At the r2SCAN+rVV10 level, the etch step *MoCl + *Cl → MoCl2(g) (the Mo is an adatom, and takes Cl from the terrace) on Cl-covered Mo(110) (3.6 Cl atoms per nm² on the terrace) (1.12 nm^2 surface supercell) (remark: not checked against measurements; a higher saddle may lie on the way) shows an activation barrier of 0.35 eV and a reverse barrier (from the adsorbed products) of 0.51 eV. According to PBE0-D3(BJ) on r2SCAN+rVV10 geometries, the reaction Mg-O + NH3 → Mg-NH2 + H-O of one molecule with one Mg-O bond in amorphous phase of CaMgSi₂O₆ (one 1.97 Å Mg–O bond selected for low product energy, attacked Mg with 4 O neighbours, leaving O with 1 Si and 2 Mg neighbours at 112° and 125° to the bond) (remark: barely checked against measurements; a learned potential made the glass; other bonds change too; probably about 0.2 eV too low, to judge by coupled cluster on molecules; the search is unsure in glasses with a metal; includes the molecule's move from another atom, where it may react more easily; the attacked bond doesn't fully break) has an activation barrier (from the molecule's lowest state beside the bond) of 1.52 eV. According to rev-vdW-DF2//r2SCAN+rVV10, the reaction NH2* + H2O2 → OOH* + NH3 (surface group's replacement) on β-Si3N4(0001) with 6.0 NH2 and 6.0 NH per nm² (1.50 nm² cell) (remark: not checked against measurements; a higher saddle may lie on the way; the saddle covers only part of the step) has an activation barrier (from the adsorbed state) of 1.44 eV, a transition-state energy (relative to the separated reactants) of 0.80 eV and a reverse barrier (from the adsorbed products) of 1.48 eV. At the r2SCAN+rVV10 level, the ligand transfer Cl* + CF3COOH → CF3COO* + HCl, which hands CF3COO to a top Mg atom (originally bonded to 5 Cl) on MgCl₂(10-14) slab (1.56 nm^2 surface supercell) (remark: this method missed its lab check on barriers; a lower path may exist) shows an activation barrier (from the adsorbed state) of 0.63 eV, a transition-state energy (relative to the separated reactants) of -0.41 eV, a reverse barrier (from the adsorbed products) of 0.08 eV and an overall barrier (largest rise from any state to a later one, desorption included) of 0.94 eV. At the rev-vdW-DF2//r2SCAN+rVV10 level, the etch step (*Ge)(*Si)GeCl2 → the surface without it + GeCl2(g) (GeCl2 leaving; once the site has reacted with 1 HCl) on Cl-terminated Si₀.₅Ge₀.₅(100)-(2×1) with one Cl per dimer atom (at the Ge that starts bonded to Cl at 2.17, Cl at 2.18, Si at 2.41 and Ge at 2.45 Å, whose 2.41 Å bond breaks, whose 2.45 Å bond breaks, 1.22 nm² cell) (remark: r2SCAN+rVV10 missed its lab check on barriers; includes the strain of a crowded layer; one random arrangement of the alloy) shows an activation barrier of 1.09 eV, a reverse barrier (from an intermediate) of 0.71 eV and an overall barrier (largest rise from any state to a later one, desorption included) of 1.31 eV. At the r2SCAN+rVV10 level, the reaction O-Zr(NEtMe)3* + H2O → O-Zr(NEtMe)2(OH)* + HNEtMe (co-reactant's ligand exchange; following O-H* + Zr(NEtMe)4 → O-Zr(NEtMe)3* + HNEtMe; the grafted Zr is bonded to one O and one OH of the surface) on hydroxylated hexagonal La2O3(0001), with 10.0 OH per nm² (1.20 nm² cell) (remark: this method missed its lab check on barriers; a higher saddle may lie on the way; the barrier may be largely the molecule's release from another site; the saddle covers only a later part of the step) shows an activation barrier (from the adsorbed state) of 0.08 eV, a transition-state energy (relative to the separated reactants) of -0.78 eV and an overall barrier (largest rise from any state to a later one, desorption included) of 1.21 eV. According to r2SCAN+rVV10, the ligand transfer F* + Hacac → acac* + HF, which hands acac to the added Ga atom (originally bonded to 6 F) on GaF3(01-12) with one added GaF3 unit (2.01 nm² cell) (remark: this method missed its lab check on barriers; a bond has opened before the start, over an unknown barrier; a higher saddle may lie on the way; the barrier may be largely the molecule's release from another site) has an activation barrier (from the adsorbed state) of 1.55 eV, a transition-state energy (relative to the separated reactants) of -0.70 eV and a reverse barrier (from the adsorbed products) of 0.24 eV. At the RPBE//r2SCAN+rVV10 level, the etch step (*Si)2(*SiH)SiH + CF3(g) → (*Si)2(*SiH)Si• + CHF3(g) (CF3• taking H) on H-Si(100) surface (2×1, 1 H on each dimer atom) (supercell cross-section 1.18 nm²) (remark: r2SCAN+rVV10 missed its lab check on barriers; semilocal DFT tends to lower or remove radicals' barriers) shows an activation barrier (from the adsorbed state) of 0.03 eV, a transition-state energy (relative to the separated reactants) of 0.18 eV, a reverse barrier (from the adsorbed products) of 1.19 eV and an overall barrier (largest rise from any state to a later one, desorption included) of 0.18 eV. According to r2SCAN+rVV10, the etch step (*O)Si(OH)3 + H2O(g) → *OH + Si(OH)4(g) (H2O breaking the last Si-O back bond, with a neighbouring group of the surface as the proton's relay; once the site has reacted with 2 H2O) on a-Si₂N₂O with coverages of 1.7 nm⁻² for NH₂, 3.4 nm⁻² for OH and 3.4 nm⁻² for NH (Si site with initial Si-O bond lengths of 1.62, 1.62, 1.63 and 1.63 Å, cleavage of the 1.62 Å bond, 1.18 nm² surface cell) (remark: this method missed its lab check on barriers; its edge-sharing tetrahedra may be unusually reactive; one patch of a glass that a learned potential made; one site of one small amorphous model; the surface is metastable, as it has a lower form) has an activation barrier (from the adsorbed state) of 1.46 eV, a transition-state energy (relative to the separated reactants) of 0.89 eV, a reverse barrier (from the adsorbed products) of 1.12 eV and an overall barrier (largest rise from any state to a later one, desorption included) of 1.56 eV. At the r2SCAN+rVV10 level, the reaction Sb(CH3)3(g) → Sb(CH3)2* + CH3* (dissociative adsorption; Sb(CH3)2 goes to the Sb atom and CH3 to the In atom) at two bonded surface atoms (bare In and bare Sb) on clean InSb(110) (1.80 nm² cell) (remark: this method missed its lab check on barriers) shows an activation barrier (from the adsorbed state) of 1.79 eV, a transition-state energy (relative to the separated reactants) of 0.82 eV and a reverse barrier of 1.67 eV. According to r2SCAN+rVV10, the reaction O-H* + WF6 → O-WF5* + HF (first ligand exchange) on hydroxylated rutile SnO₂(110) at terminal and bridging OH coverages of 4.7 and 4.7 per nm² (periodic surface cell, 1.29 nm²) (remark: this method missed its lab check on barriers; sensitive to the slab's thickness) has an activation barrier (from an intermediate) of 0.82 eV, a transition-state energy (relative to the separated reactants) of -0.44 eV, a reverse barrier (from an intermediate) of 0.72 eV and an overall barrier (largest rise from any state to a later one, desorption included) of 1.19 eV. According to r2SCAN+rVV10, the reaction O-ZnMe* + NH3 → O-Zn(NH2)* + CH4 (co-reactant's ligand exchange; following O-H* + ZnMe2 → O-ZnMe* + CH4; the grafted Zn is bonded to one O of the surface) on (101)-oriented alpha-cristobalite SiO₂ with a silanol number of 4.9 OH/nm2 (all single silanols) (slab area 1.63 nm² per cell) (remark: this method missed its lab check on barriers) has an activation barrier (from the adsorbed state) of 1.00 eV, a transition-state energy (relative to the separated reactants) of 0.03 eV, a reverse barrier (from an intermediate) of 1.38 eV and an overall barrier (largest rise from any state to a later one, desorption included) of 1.04 eV.